Calculations on one CO molecule in vitreous SiO2 (at one cell's bottleneck, in a ring of 7 Si and 7 O atoms, centred 2.09 Å from the nearest atom of the undisturbed glass, closest contact C to O 2.57 Å) with r2SCAN on r2SCAN+rVV10 geometries (remark: not checked against measurements; a learned potential made the glass) yield a permeation energy barrier ΔE_perm (top of the easiest pathway through the glass, with the free gas as zero) of 0.98 eV and an activation energy for diffusion, from the most stable site to the top of the easiest path through the glass of 1.05 eV.
Calculations on single Sb atom on free-standing monolayer 1H-TaS2 with one S of the top layer substituted by O with RPBE on rev-vdW-DF2 geometries (remark: the same calculation in r2SCAN+rVV10 missed its lab check) yield a transition-state energy relative to the isolated atom, for passage through the sheet of 2.87 eV and an energy of the penetration transition state referenced to the adatom on the pristine sheet of 4.44 eV.
With PBEsol on HSE06 geometries, we obtain for the Zn-vacancy pair (Zn_Si–V_Si) in Si (charge -1, spin 1/2, about Cs symmetry, nucleus: Zn with 6 Si at 2.72 to 2.78 Å, part of the defect, 2.78 Å from the atom with the most spin) a ⁶⁷Zn electric quadrupole coupling e²qQ/h of -3.15 MHz and a net spin within the atom's Voronoi cell of 0.021 electrons.
Calculations on MoOI2 on Mo(321) with r2SCAN+rVV10//rev-vdW-DF2 (remark: the same calculation in rev-vdW-DF2 missed its lab check; a bond is so stretched that an adsorbate may be little more than its pieces; some starts fell apart, so it may be short-lived) yield an adsorption energy, with more negative values meaning stronger binding of -7.83 eV and a formation energy w.r.t. Mo(s) + HI(g) + H2O(g) + H2(g) of -7.03 eV.
With r2SCAN+rVV10, we obtain for tetragonal ZrO2 in P42/nmc with non-compensating O vacancies at 3.12% of the O sites (clamped to the polar phase's (111) plane at +2% biaxial strain, in its own lowest orientation, Zr32O62 cell) a volumetric mass density of 5.946 g/cc and an effective polar vibrational mode frequency of 175 1/cm.
Calculations on Hf0.5Zr0.5O2, tetragonal, S.G. P42/nmc (clamped to the polar phase's (011) plane at -3% biaxial strain, in its own lowest orientation, one quasi-random Hf16Zr16O64 cell) with GGA-PBEsol (remark: not checked against measurements; the tetragonal cell is distorted, and is tetragonal only on average) yield a shortest lattice parameter of the pseudocubic cell of 5.085 Å, an intermediate pseudocubic lattice constant of 5.133 Å and a largest of the three pseudocubic cell lengths of 5.375 Å.
Calculations on gaseous MoOCl(NEt2) (name: chloro(diethylamido)oxomolybdenum) with PBE0-D3(BJ)//ωB97X-D3(BJ) (remark: not checked against measurements; a ground state's spin is unsure) yield an ionization energy without geometry relaxation of 7.78 eV, an adiabatic ionization energy of 7.23 eV, an electron affinity at the fixed neutral geometry of 0.92 eV and an EA_ad of 1.18 eV.
With r2SCAN+rVV10, we obtain for a wurtzite Al0.75Sc0.25N(0001) thin-film capacitor with its top and bottom Cr(111) electrodes shorted together (8 cation planes thick, ordered alloy with zigzag chains of the rarer cation, bcc Cr strained to fit the film, abrupt single-domain model, at the interface that the polarization points away from) (remark: not checked against measurements; the electrode is strained by up to 7.1%; an electrode reconstructed) a surface density of contacts between the film's Sc and the electrode's Cr of 11.1 per nm², a shortest contact distance between film Sc and electrode Cr atoms of 2.73 Å and a mean interfacial bond length between film Sc and electrode Cr of 3.25 Å.
Calculations on a Zn atom (bonded to 4 O at 1.97 to 2.09 Å) in amorphous phase of In-Ga-Zn-O with 1:1:4 cation stoichiometry (defect-free, quenched sample 1) with r²SCAN (remark: such values missed their lab check; a learned potential made the glass; the sign means little, as η is near 1) yield a ⁶⁷Zn NMR quadrupolar coupling parameter C_Q of -10.6 MHz and a quadrupole asymmetry parameter η of 0.96.
Calculations on the model's 63 O atoms bonded to two Ge in the amorphous GeO2 in a stack of GeO2/Ge(111) with PBEsol on HSE06 geometries (remark: atoms' shifts narrowly missed their lab check; one small model of the interface) yield a ⟨ΔEB⟩ of O 1s (initial state, zero at the mean line inside the amorphous GeO2) of -0.04 eV, a min. initial-state O 1s CLS (vs. a-GeO2 interior average) of -0.49 eV and a maximum initial-state O 1s core-level shift relative to the mean line inside the amorphous GeO2 of 0.35 eV.
With HSE06 on r2SCAN+rVV10 geometries, we obtain for polar o-HfO2 with 3.12% of the cations replaced by Be and 1.56% of the O sites left vacant as compensation (stress-free, one quasi-random Hf31BeO63 cell, uniform polarization reversal with the polar and spacer layers swapping roles) (remark: not checked against measurements; may be too low, as this method's own top may lie elsewhere; another path to the same state is lower) a ferroelectric switching barrier of 41.5 meV per formula unit.
With r²SCAN, we obtain for an O atom (bonded to 2 In and 2 Zn; 2.96 Å from the defect) at an O vacancy holding two H (charge +2; as one H on metal and a hydroxyl; the missing O was bonded to 1 In, 1 Ga and 2 Zn; nearest metals In at 2.0 Å, Zn at 2.2 Å, Zn at 2.4 Å, Ga at 2.6 Å and Zn at 3.5 Å) in amorphous phase of In-Ga-Zn-O with 1:1:2 cation stoichiometry (remark: not checked against measurements; a learned potential made the glass; includes a lasting rearrangement of the glass; without the cell's charged background, about 0.2 eV higher per unit of positive charge; with the core hole its sign may differ) an O 1s XPS binding energy shift (initial-state approximation) referenced to the mean of all O sites in the defect-free film of 0.57 eV and a ΔEB(O 1s, initial state) with respect to the same site in the defect-free cell of 0.12 eV.
With r2SCAN+rVV10 with PBEsol's Born charges and ε∞, we obtain for perovskite SrTiO3 ((001) film at +2% biaxial strain, space group Ima2, pseudocubic axes a ≤ b, single domain at 0 K and fixed strain) (remark: this method missed its lab check; the cell is polar, so this may be a frozen ferroelectric's response; omits the quantum motion that keeps real SrTiO3 non-polar) a lowest principal static dielectric constant of 42.2, a second-largest eigenvalue of the total (electronic + ionic) dielectric tensor of 92.2 and a maximum principal static relative permittivity of 96.6.
With PBEsol ΔSCF on r2SCAN+rVV10 geometries, we obtain for aminated m-HfO2(001) with 3.8 bridging NH2/nm² and 3.8 bridging OH/nm² (remark: its lab check passed, but had no case like this; the surface is metastable, as it has a lower form; its calibration, in a metal, may not carry over) a Hf 4f7/2 binding energy (interior line, about 5 Å deep, referenced to the vacuum level, calibrated to one measured line) of 20.41 eV.
Calculations on a N vacancy (V_N) in AlN (in its lowest form at each charge) with r²SCAN (remark: not checked against measurements) yield a V_rel (q = +1, EF = VBM) of -0.2 Å³, a V_rel (q = +1, EF = CBM) of 6.5 Å³, a sensitivity of the defect formation energy to biaxial tensile strain in the (001) plane, charge state +1, electron chemical potential at the VBM of 98 meV/% and a linear coefficient of E_f(ε) for uniaxial stress in the [100] direction, ε > 0 in tension, charge state +1, εF at the VBM of 35 meV/%.
Calculations on the gas-phase reaction Hf(CH3)2Cp2 + SiF(OH)(OSiH3)2 → Hf(OSiF(OSiH3)2)(CH3)2Cp + CpH (second reactant: a molecular model of a silanol beside a fluoride; surface modeled: silica) with transition-state theory with Eckart tunneling on ωB97M-V//ωB97X-D3(BJ) (remark: not checked against measurements; part of the path wasn't followed, so the barrier may be higher) yield a log₁₀[k∞(100 °C)/(cm³ molec⁻¹ s⁻¹)] of -25.1, a log₁₀[k∞(200 °C)/(cm³ molec⁻¹ s⁻¹)] of -23.5, a log₁₀[k∞(300 °C)/(cm³ molec⁻¹ s⁻¹)] of -22.4 and a log₁₀[k∞(400 °C)/(cm³ molec⁻¹ s⁻¹)] of -21.6.
Calculations on a Zn atom (neighbours O at 1.90, 1.99, 2.01 and 2.06 Å; nearest metal Ga at 2.73 Å; 2.07 Å from the defect) at an O vacancy (charge +2; the missing O was bonded to 1 In and 3 Zn; nearest metals Zn at 2.1 Å, In at 2.2 Å, Zn at 2.7 Å, Zn at 2.8 Å and Ga at 3.3 Å) in low-density amorphous InGaZnO4 (5.53 g/cm³) with HSE06 ΔSCF on r2SCAN geometries (remark: not checked against measurements; a learned potential made the glass; without the cell's charged background, about 0.2 eV higher per unit of positive charge) yield a XPS chemical shift ΔEb of the Zn 2p level relative to its mean in the defect-free film of 0.66 eV.
Calculations on gaseous (CH3)2NCHCH2CH3 with ωB97M-V//ωB97X-D3(BJ) (remark: not checked against measurements) yield an adiabatic ionization energy of 5.02 eV.
With harmonic transition-state theory on r2SCAN+rVV10//rev-vdW-DF2, we obtain for the reaction Ru(tmm)(CO)3* → Ru(CH2C(CH)CH2)(CO)3* + H* on Al-terminated RuAl(100) precovered with 1.9 tmm per nm² (1.61 nm² cell, tmm: trimethylenemethane) (remark: the same calculation in rev-vdW-DF2 missed its lab check on clean surfaces' barriers; any barrier to entering the layer is left out; may be too fast, as any rise to the separated fragments isn't counted) a log10 γ (reaction probability per gas-phase collision with the surface, no blocking by the layer, 300 °C) of -1.3.
With r²SCAN, we obtain for a Ga atom (with a share of the trapped electrons; neighbours O at 1.88, 1.90 and 1.95 Å; nearest metal Ga at 2.40 Å; 2.98 Å from the defect) at an O vacancy holding one H (charge -1; as H on metal; the missing O was bonded to 3 Ga; nearest metals Ga at 1.9 Å, Ga at 1.9 Å, Ga at 2.3 Å, Zn at 3.2 Å and Ga at 3.3 Å) in gallium zinc oxide (amorphous, 2 Ga per 1 Zn) (remark: a learned potential made the glass; metals trap two of the electrons, and in HSE06 such forms are almost never as stable as charge +1) a Δns in the atomic sphere relative to the same atom without the defect of 0.08.
Calculations on In–As bond cleavage in In(OH)2(H2O)-AsH2 (a cluster model of InAs) by HCl in aqueous solution (3 further explicit waters, etchant at 1 mol/L, its parts already together, a path on which the metal first binds the new group) with ωB97M-V/SMD//B3LYP-D4 (remark: this method missed its lab check; the metal has fewer neighbors than in many solids, so may react far more easily than its film; the metal may hold too few waters; ωB97M-V's barriers on metals are below measured ones) yield a Gibbs free energy of activation ΔG‡ at 25 °C for the greatest climb from the reactants or any previously reached minimum of 102.3 kJ mol⁻¹ and a log10 of the Eyring rate constant per bond (s⁻¹) at 25 °C and 1 M preassociated etchant of -5.1.
With r2SCAN+rVV10, we obtain for antipolar orthorhombic (Pbca) HfO2 co-doped with 6.25 cat.% La and 6.25 cat.% Ta (stress-free, one quasi-random Hf28La2Ta2O64 cell) an effective coordination number of oxygen of 3.3 and a mean bond distance of O to its bonded neighbours of 2.133 Å.
With r2SCAN+rVV10, we obtain for the 180° domain wall on (010) in polar orthorhombic (Pca21) Hf0.625Zr0.375O2 (with the tetragonal pattern reversed and the polar layers in register, which is locally Pbca, one random arrangement of 168 sites) (remark: not checked against measurements) a σDW of -34 mJ/m² and a mean barrier for the wall to move one step, held flat (with oxygen crossing the cation plane) of 245 mJ/m².
Calculations on a Zn atom (bonded to 5 O; to 4 O without the defect; 3.31 Å from the defect) at an O vacancy holding one H (charge -1; as H on metal; the missing O was bonded to 1 In, 1 Ga and 2 Zn; nearest metals Ga at 1.5 Å, In at 1.9 Å, Zn at 2.2 Å, In at 3.0 Å and In at 3.6 Å) in amorphous In-Ga-Zn oxide (In:Ga:Zn = 2:1:2) with r²SCAN (remark: such values missed their lab check; a learned potential made the glass; metals trap two of the electrons, and in HSE06 such forms are almost never as stable as charge +1; the sign means little, as η is near 1) yield a ⁶⁷Zn NMR quadrupolar coupling parameter C_Q of -5.8 MHz and a quadrupole asymmetry parameter η of 0.96.
With ωB97M-V//ωB97X-D3(BJ), we obtain for the gas-phase dissociation AsHMe⁺ → AsH + CH3⁺ (remark: not checked against measurements) a dissociation energy at 0 K of 3.82 eV.
Calculations on a Ga atom (bonded to 5 O; to 4 O without the defect; 2.90 Å from the defect) at an O vacancy (charge +2; the missing O was bonded to 3 Ga; nearest metals Ga at 1.9 Å, Ga at 2.0 Å, Ga at 2.1 Å, Ga at 2.7 Å and Ga at 2.9 Å) in amorphous-phase Ga2O3 with HSE06 on r2SCAN geometries (remark: such values missed their lab check; a learned potential made the glass) yield a ⁷¹Ga C_Q of -14.6 MHz.
With optB88-vdW//rev-vdW-DF2, we obtain for C/HfN(100) adlayer system with atomic C on the mixed Hf/N termination (1.03 nm² cell) (remark: not checked against measurements; the program warned about an electronic state) a mean formation energy per adsorbate at 1.0 per nm², against CH4(g) and H2(g) of 2.59 eV, a mean formation energy per adsorbate at 3.9 per nm², against CH4(g) and H2(g) of 2.41 eV and a mean formation energy per adsorbate at 5.8 per nm², against CH4(g) and H2(g) of 2.65 eV.
Calculations on F⁻ production by DEA to gas-phase CF3NF2 with NF2CF2 as the neutral fragment (parent molecule: pentafluoromethylamine) with PBE0-D3(BJ)//ωB97X-D3(BJ) (remark: not checked against measurements) yield a thermodynamic threshold (T = 0 K) of 1.99 eV.
Calculations on substitutional Sc on the Al sublattice paired with a single Al vacancy in Al2Sc (#227) with GGA-PBEsol (remark: the same calculation in r2SCAN missed its lab check on diffusion in compounds) yield a defect formation energy (effective), E_f^eff, for the on-stoichiometry crystal at 300 °C of 2.46 eV.
Calculations on a Co atom (bonded to 5 C, and to 3 Ir of the surface) of intact adsorbed CoCp2 on bare Ir(111) (coverage 0.98 per nm²) with PBEsol ΔSCF on r2SCAN+rVV10 geometries (remark: its lab check passed, but had no case like this; partly dissociated, with a bond stretched by over 18%; its calibration, in a metal, may not carry over; less sure for a transition metal in a compound) yield a Co 2p3/2 core-level binding energy (CLBE, Fermi-level reference, aligned to one measured peak) of 778.57 eV.
With HSE, we obtain for H at an interstitial site in amorphous In-Ga oxide (In:Ga = 1:2 at. ratio) (180-atom sample no. 8) (remark: a learned potential made the glass; the activation energy is too high, to judge by measurements) a percolation threshold energy for long-range hopping above the most stable site, charge state +1 of 1.76 eV.
With r²SCAN, we obtain for the Ir2Si-terminated MnP-type IrSi(101) / 7.3 Cl atoms per nm² / Ir2Si-terminated MnP-type IrSi(101) junction (listed from the bottom up, close-packed rows parallel, the two leads twinned) (remark: an idealized interface) a mean Bader net charge q of the Cl atoms in the interfacial layer of -0.46 e, a minimum Cl-Si distance of 3.51 Å and a minimum Cl-Ir distance of 2.37 Å.